First-principles data

According to optB86b-vdW, single-layer ZrS$_2$ stacked on polar single-layer In$_2$Te$_3$ with the α-In$_2$Se$_3$ structure (√3×√3 polar layer rotated 30° and strained to the 2×2 ZrS$_2$ lattice, octahedrally coordinated side toward the overlayer, polarization away from it) (remark: not checked against measurements) has an out-of-plane electrostatic potential difference Δφ, vacuum above minus below of -1.150 V.
At the rev-vdW-DF2 level, monolayer boron phosphide on a polar monolayer of CuInP2Se6 (2×2 on 1×1 cells, the polar layer strained to fit, the polar layer's dipole away from boron phosphide, which lies on its side without the Cu) (remark: not checked against measurements) shows an out-of-plane electrostatic potential difference Δφ, vacuum above minus below of -0.192 V.
According to HSE06-D3(BJ) on r²SCAN+rVV10 geometries, a bilayer heterojunction with a PtS$_2$ top layer and a polar CuGaP$_2$Se$_6$ bottom layer (√3×√3 PtS$_2$ on the Cu side of the 1×1 polar layer, rotated 30°, polar layer strained to match and polarized toward the interface) (remark: not checked against measurements; the polarity is only the starting one, as the polar layer doesn't keep both) has an out-of-plane electrostatic potential difference Δφ, vacuum above minus below of -0.267 V.
At the rev-vdW-DF2 level, single-layer PtS$_2$ stacked on polar single-layer Ga$_2$Te$_3$ with the α-In$_2$Se$_3$ structure (√3×√3 polar layer rotated 30° and strained to the 2×2 PtS$_2$ lattice, octahedrally coordinated side toward the overlayer, polarization away from it) (remark: not checked against measurements; rough, as the gap is nearly or fully closed) shows an out-of-plane electrostatic potential difference Δφ, vacuum above minus below of -0.965 V.
According to optB86b-vdW, a bilayer heterojunction with a ZrS$_2$ top layer and a polar CuInP$_2$Se$_6$ bottom layer (√3×√3 ZrS$_2$ on the Cu side of the 1×1 polar layer, rotated 30°, polar layer strained to match and polarized toward the interface) (remark: not checked against measurements; rough, as the gap is nearly or fully closed) has an out-of-plane electrostatic potential difference Δφ, vacuum above minus below of 0.116 V.
At the HSE06-D3(BJ) on r²SCAN+rVV10 geometries level, a bilayer heterojunction with a HfSe$_2$ top layer and a polar CuBiP$_2$Se$_6$ bottom layer (√3×√3 HfSe$_2$ on the Cu-free side of the 1×1 polar layer, rotated 30°, polar layer strained to match and polarized away from the interface) (remark: not checked against measurements) shows an out-of-plane electrostatic potential difference Δφ, vacuum above minus below of -0.340 V.